Simulation summary

With rev-vdW-DF2//r²SCAN+rVV10, we obtain for the etch step (*Ge)GeBr3 + Br(g) → *Ge• + GeBr4(g) (Br• breaking the last Ge-Ge back bond; once the site has reacted with 2 HBr) on (111) surface of germanium with one H atop every top-layer Ge atom (cell area 1.25 nm²) (remark: r2SCAN+rVV10 missed its lab check on barriers; a barrierless path may exist; its electronic state is in doubt; semilocal DFT tends to lower or remove radicals' barriers) an activation energy from the adsorbed state of 0.33 eV, a transition-state energy relative to the adsorbed products of 1.71 eV and a max_(i<j) (Ej − Ei) along the reaction path, including desorption of 0.40 eV. With r²SCAN+rVV10, we obtain for one Kr atom in MgSiO3 glass (remark: not checked against measurements; a learned potential made the glass; in some cells a lower path may be missing, or counted from a lower form of the glass, or one of the path's saddles is unconfirmed, so the barrier may be too low) a median permeation activation energy EP (5 cells, maximum along the most favorable pathway through the glass, measured from the free gas) of 4.19 eV, an E_top − E_gas for permeation, ZPE included (highest point of the easiest path through the glass above the free-gas level, 5-cell median) of 4.21 eV, a median diffusion barrier over 5 cells (highest point on the lowest-barrier path through the glass, relative to the lowest-energy site) of 3.77 eV and an E_diff incl. ZPE (top of easiest path through the glass vs. lowest site, median of 5 cells) of 3.77 eV. With r²SCAN+rVV10, we obtain for the ligand transfer F* + AlCl(CH3)2 → CH3* + AlFCl(CH3), which hands CH3 to a top Zn atom (originally bonded to 5 F) on ZnF2(110) surface (cell area 1.65 nm²) (remark: this method missed its lab check on barriers; a higher saddle may lie on the way; a more strongly bound state lies off this path) a max_(i<j) (Ej − Ei) along the reaction path, including desorption of 2.56 eV. With RPBE on r²SCAN+rVV10 geometries, we obtain for a shorted capacitor of wurtzite Al0.67Sc0.33N (0001) between Mo(110) electrodes (8 cation planes thick, ordered alloy with zigzag chains of the rarer cation, bcc Mo strained to fit the film, abrupt single-domain model, with 1/3 H added for each outermost cation at its top interface, polarized toward the top interface) (remark: the same calculation in HSE06 missed its lab check) an electron barrier Φe at the interface with negative bound polarization charge of 0.95 eV, an electron barrier height for polarization directed toward the interface of 1.25 eV, a hole injection barrier at the electrode from which the polarization points away of 2.07 eV and a hole barrier height for polarization directed toward the interface of 1.77 eV. Calculations on Ti_Si at the Σ5 (310)[001] STGB in fluorite-type CoSi2 (segregant areal density 1.12 nm^-2) with DFT-PBEsol (remark: not checked against measurements; a lower structure may exist) yield a segregation energy at the most favourable site relative to the corresponding bulk CoSi2 site, negative if bound of -1.19 eV. With RPBE, we obtain for Ni3Al (Pm-3m) (L12 structure, in tension along [100], other stresses relaxed) (remark: past the first instability in PBEsol) a true stress in tension at 27.5% strain of 31.0 GPa, a true stress in tension at 30% strain of 32.0 GPa, a true stress in tension at 32.5% strain of 32.5 GPa, a true stress in tension at 35% strain of 32.5 GPa, a true stress in tension at 37.5% strain of 32.0 GPa and a true stress in tension at 40% strain of 31.2 GPa. Calculations on a free-standing (001) film of 4 cation layers cut from θ (C2/m) Al2O3 (indexed on a 11.8 × 2.9 × 5.6 Å cell, bare) with HSE06 on r²SCAN+rVV10 geometries (remark: not checked against measurements; it may have no barrier to the lower form; only metastable) yield a size of the vacuum-level shift from one face to the other of 2.43 eV. With PBEsol on HSE06 geometries, we obtain for Ba on Hf's site next to interstitial Li in monoclinic HfO2 (P21/c) (charge 0, spin 1/2, about C1 symmetry, nucleus: Ba with 8 O at 2.37 to 3.21 Å, part of the defect, 4.41 Å from the atom with the most spin) (remark: this charge is never the stable one) a ¹³⁷Ba nuclear quadrupole coupling constant of -110 MHz and an atomic spin population (Voronoi partitioning) of 0.017 electrons. Calculations on an O atom (in C2H7O2Si; bonded to H and Si; donating an H bond to O) of the adsorbed product of the step O-SiMe(OMe)2* + H2O → O-SiMe(OH)(OMe)* + MeOH (earlier: SiMe(OMe)3 binds at O-H and loses OMe as MeOH) on amorphous SiO2 with 4.1 OH groups/nm² (adsorption density 0.69 nm⁻²) with PBEsol ΔSCF on r²SCAN+rVV10 geometries (remark: not checked against measurements; one small patch, and a learned potential made the glass; the surface is metastable, as it has a lower form; the product may have lower forms) yield an oxygen 1s core-electron binding energy shift (ΔCEBE) from O bonded to 2 H in gaseous H2O of -2.01 eV. Calculations on Bi on Hf's site in HfB2 (P6/mmm) with RPBE on r²SCAN geometries (remark: not checked against measurements; may not be converged with the cell's size) yield a dissolution energy of Bi with elemental bulk Bi and Hf as reference states of 8.48 eV. Calculations on an In atom (with a share of the trapped electrons; neighbours O at 2.08, 2.41, 2.41 and 2.45 Å; nearest metal In at 3.04 Å; 1.54 Å from the defect) at an O vacancy with one H 2.7 Å away (charge -1; as H on metal; the missing O was bonded to 3 In and 1 Zn; the metals nearest to the vacant site are In at 1.5 Å, In at 2.1 Å, Zn at 2.2 Å, In at 2.4 Å and In at 3.7 Å) in amorphous In-Zn oxide (In:Zn = 2:1) with HSE06 on r²SCAN geometries (remark: such values missed their lab check, which had only other elements; a learned potential made the glass; it may ionize in a larger cell; metals trap two of the electrons, and in HSE06 such forms are almost never as stable as charge +1) yield a ¹¹⁵In NQCC (C_Q) of -461 MHz and a quadrupole asymmetry parameter η of 0.10. With ωB97X-D3(BJ), we obtain for gaseous Zr(NMe2)3(O2CH)⁺ (doublet, cation of: tris(dimethylamido)(formato)zirconium) a zero-point vibrational energy (ZPVE) of 7.335 eV. With r²SCAN+rVV10, we obtain for a shorted capacitor of tetragonal (P4mm) PbZr0.5Ti0.5O3 (001) between Pt(001) electrodes (16 cation planes thick, ending in (Zr,Ti)O2 below and PbO above, ordered alloy, fcc Pt strained to fit the film, abrupt single-domain model, polarized toward the top interface, planes counted from the interface that the polarization points away from) (remark: not checked against measurements) an out-of-plane polar cation–anion displacement in cation layer 7 of 0.35 Å, an out-of-plane polar cation–anion displacement in cation layer 8 of 0.47 Å, an out-of-plane polar cation–anion displacement in cation layer 9 of 0.35 Å, an out-of-plane polar cation–anion displacement in cation layer 10 of 0.47 Å, an out-of-plane polar cation–anion displacement in cation layer 11 of 0.35 Å and an out-of-plane polar cation–anion displacement in cation layer 12 of 0.47 Å. Calculations on Au incorporated on the Al sublattice (AuAl) in cubic PtAl2 (Fm-3m) with optB86b-vdW on r²SCAN geometries (remark: not checked against measurements) yield a dissolution energy of Au with elemental bulk Au and Al as reference states of 1.32 eV. With r²SCAN ΔSCF, we obtain for the Ga–vacancy complex (GaZr–VO) in monoclinic ZrO2 (charge -3, on the O site with 3 Zr at 2.05 to 2.16 Å, atom: Ga with 2 O at 1.89 to 2.46 Å and 1 Zr at 2.75 Å, part of the defect) (remark: such values missed their lab check, which had only other elements) a Ga 2p core-level binding energy shift relative to substitutional Ga on the Zr site in charge state -1 of -1.43 eV, an initial-state component of the Ga 2p XPS chemical shift, referenced to gallium substituting for zirconium in the -1 charge state of -0.48 eV and a core-hole screening contribution to the Ga 2p binding-energy shift with respect to substitutional Ga_Zr with charge -1 of -0.95 eV. With DFT (r2SCAN), we obtain for the 14 O atoms (those within 4 Å of the defect) at an O vacancy holding one H (charge -1; as H on metal; the missing O was bonded to 3 Ga; nearest metals Ga at 1.7 Å, Ga at 1.8 Å, Ga at 2.2 Å, Zn at 2.9 Å and Ga at 3.1 Å) in amorphous Ga-Zn oxide (Ga:Zn = 2:1) (remark: not checked against measurements; a learned potential made the glass; metals trap two of the electrons; without the cell's charged background, about 0.2 eV higher per unit of positive charge) a mean O 1s ΔBE (initial state, same atoms, defective minus defect-free) of -0.17 eV. Calculations on the prereaction complex for the ligand exchange RuCl2(CO)3(g) + SiH3N(CH3)2(g) → Ru(N(CH3)2)Cl(CO)3(g) + SiH3Cl(g) (singlet spin state) with PW6B95-D3(BJ)//ωB97X-D3(BJ) (remark: not checked against measurements) yield a H_rel (298 K, separated reactants as zero) of -129.5 kJ mol⁻¹. Calculations on N on O's site in MgO (Fm-3m) (net spin 0 μB at charge +3 and 1 μB at charge +2) with HISS (remark: it has rearranged away from the named sites; a lower electronic state was found; one charge is never the lowest (negative U); such values missed their lab check) yield a vertical emission energy for radiative capture of an electron by the defect in charge state +3 of 1.92 eV and a vertical photoionisation energy for hole release from charge state +3 of 5.89 eV. With PBE0-D3(BJ)/SMD//B3LYP-D4 with 12 explicit outer waters, we obtain for the acid dissociation [Ru(C5H7O2)(H2O)4]⁺ ⇌ [Ru(C5H7O2)(OH)(H2O)3] + H⁺ in water (ligand, in any protonation state: acetylacetonate) (remark: the same calculation in ωB97M-V/SMD missed its lab check; the method's mean absolute error on like measurements is 2.2 log units) a pK_a at 25 °C of 7.8. Calculations on the Be–Se complex (BeGa–SeAs) in zinc blende GaAs (F-43m) (energetically preferred configuration in each charge state) with DD-r²SCAN yield a P_min (q = 0), lowest principal value of the elastic dipole tensor Pij (P > 0 for expansion) of -4.7 eV, a second-largest principal component of the elastic dipole tensor for charge state 0 (positive if the defect expands the lattice) of -4.7 eV and a maximum eigenvalue of the elastic dipole tensor Pij for q = 0 (positive = expansive) of -4.4 eV. With ωB97M-V/SMD//B3LYP-D4, we obtain for hydrolytic cleavage of the silicon–oxygen bond of the SiO2 model compound SiF3-OSi(OH)3 by H3O⁺ in aqueous acid (no added explicit waters, c(etchant) = 1 mol dm⁻³, via an associative pathway) (remark: this method missed its lab check; the change with temperature is unreliable; with so few waters the barrier may be far off) a largest free energy barrier at 80 °C measured from the reactants or any preceding minimum of 116.8 kJ mol⁻¹, a log₁₀(k_TST/s⁻¹) per bond (80 °C, [etchant] = 1 M) of -4.4, a largest free energy barrier at 160 °C measured from the reactants or any preceding minimum of 126.8 kJ mol⁻¹ and a log₁₀(k_TST/s⁻¹) per bond (160 °C, [etchant] = 1 M) of -2.3. Calculations on the etch step (*N)3Si(NH2) + HF(g) → (*N)3SiF + NH3(g) (HF replacing NH2, with a neighbouring group of the surface as the proton's relay) on amorphous Si3N4 functionalized with NH2 (4.3/nm²) and NH (4.3/nm²) (Si site with initial Si-N bond lengths of 1.72, 1.75, 1.77 and 1.77 Å, cleavage of the 1.72 Å bond, 1.16 nm² surface cell) with r²SCAN+rVV10 (remark: not checked against measurements; its edge-sharing tetrahedra may be unusually reactive; one patch of a glass that a learned potential made; one site of one small amorphous model; the surface is metastable, as it has a lower form) yield a net energy change from isolated reactants to isolated products of -1.06 eV, an energy of the adsorbed products relative to the separated reactants of -1.30 eV and a desorption energy of the gas-phase product of 0.24 eV. Calculations on the reaction Rh(C2H4)2(Cp)* + H* → Rh(C2H4)2* + CpH* on Rh(111) precovered with 12.7 H per nm² (A = 1.57 nm²) with rev-vdW-DF2 (remark: this method missed its lab check on clean surfaces' barriers; the barrier may be too high, as the path starts above the reactants' lowest state; only an estimate, as no saddle converged) yield an activation barrier from reactants adsorbed at infinite separation of 2.09 eV. Calculations on a Ga atom (bonded to 4 O; 2.91 Å from the defect) at interstitial H (charge -1; as a hydroxyl; nearest metals Ga at 2.4 Å, In at 2.6 Å, Ga at 2.6 Å, Ga at 2.9 Å and In at 3.2 Å) in non-crystalline In-Ga oxide of metal composition In:Ga = 1:5 with HSE06 on r²SCAN geometries (remark: such values missed their lab check; a learned potential made the glass; metals trap two of the electrons, and in HSE06 such forms are almost never as stable as charge +1; includes a lasting rearrangement of the glass) yield a gallium-71 quadrupolar coupling C_Q of 12.5 MHz. With RPBE, we obtain for the (40-43) twin boundary in WC-type TaN (remark: not checked against measurements; a lower structure may exist; the cut leaves faces that lie above the crystal's plain ones) a work of separation of 3.34 J/m^2. With transition-state theory with Eckart tunneling on PW6B95-D3(BJ)//ωB97X-D3(BJ), we obtain for the gas-phase protolysis TaBr3F2 + HF → TaBr2F3 + HBr (remark: the same calculation in ωB97M-V missed its lab check on rates) a log₁₀ of the second-order rate constant (cm³ molecule⁻¹ s⁻¹) in the infinite-pressure limit at 100 °C of -13.2, a log₁₀ of the second-order rate constant (cm³ molecule⁻¹ s⁻¹) in the infinite-pressure limit at 200 °C of -13.1, a log₁₀ of the second-order rate constant (cm³ molecule⁻¹ s⁻¹) in the infinite-pressure limit at 300 °C of -13.0 and a log₁₀ of the second-order rate constant (cm³ molecule⁻¹ s⁻¹) in the infinite-pressure limit at 400 °C of -13.0. With TASK, we obtain for interstitial oxygen near the interface between Al2O3 and Ge(001) (0.1 Å into the amorphous Al2O3 from interface 2, the lower (001) face of Ge against Al2O3, bonded to 1 Al + 2 Ge at charge 0, bonded to 2 Ge at charge -2) (remark: one site in one model; includes a wider rearrangement of the stack; its rebonding leaves an atom further out short of a bond; the defect moves or rebonds away from this site; not converged with the cell's size; the same calculation in HSE06 missed its lab check) a spacing of the (q/q−1) and (q+1/q) charge transition levels, U_eff = ε(q/q−1) − ε(q+1/q), at q = -1 of -1.65 eV. Calculations on interstitial H in a non-crystalline In-Ga-Mg mixed oxide (In:Ga:Mg = 1:1:1 by moles of metal) (structure 6, 154 atoms per cell, EF = EC, μ = ½E(H2)) with HISS (remark: a learned potential made the glass; the activation energy is too high, to judge by measurements on In-Ga-Zn oxides) yield a formation plus migration energy for long-range diffusion, from the lowest-energy site, charge state +1 of 0.98 eV. Calculations on the gas-phase dissociation P(SiMe3)Cl2⁺ → PCl2⁺ + SiMe3 with ωB97M-V//ωB97X-D3(BJ) (remark: not checked against measurements) yield a reaction energy for dissociation at 0 K of 3.36 eV. With G0W0@ωB97X-D3(BJ)//ωB97X-D3(BJ), we obtain for gaseous ReO(OH) (name: hydroxooxorhenium) (remark: not checked against measurements) an ionization energy of occupied level 1, counted from the highest, degenerate levels grouped of 7.9 eV, an ionization energy of occupied level 2, counted from the highest, degenerate levels grouped of 9.1 eV, an ionization energy of occupied level 3, counted from the highest, degenerate levels grouped of 9.9 eV, an ionization energy of occupied level 4, counted from the highest, degenerate levels grouped of 12.9 eV, an ionization energy of occupied level 5, counted from the highest, degenerate levels grouped of 13.2 eV and an ionization energy of occupied level 6, counted from the highest, degenerate levels grouped of 13.6 eV. Calculations on the C–vacancy complex (CAs–VAs) in zinc blende AlAs (charge 0, Cs symmetry, local vibrational mode: the 11th highest of 11 found about its light atoms, mostly of atoms other than the defect's C, in a phonon gap) with DFT (r2SCAN) (remark: its lab check passed, but had no case like this; the defect has a further local mode, which wasn't calculated) yield a wave number within the harmonic approximation of 258 1/cm and a vibrational frequency in the harmonic approximation with the defect's C labelled as ¹³C rather than ¹²C of 257 1/cm. Calculations on In(OH)2(H2O)-OIn(OH)2(H2O) + NH2OH(aq) (In–O cleavage, attack via the etchant's O, In2O3 cluster model) (plus 3 explicit H2O, etchant conc. 1 M, route beginning with attachment of the incoming group to the metal) with ωB97M-V/SMD//B3LYP-D4 (remark: this method missed its lab check; the change with temperature is unreliable; the metal has fewer neighbors than in many solids, so may react far more easily than its film; the metal may hold too few waters; ωB97M-V's barriers on metals are below measured ones; forms with a further bridge, which can be much lower, were left out) yield a largest free energy barrier at 80 °C measured from the reactants or any preceding minimum of 42.2 kJ mol⁻¹ and a log₁₀(k_TST/s⁻¹) per bond (80 °C, [etchant] = 1 M) of 6.6.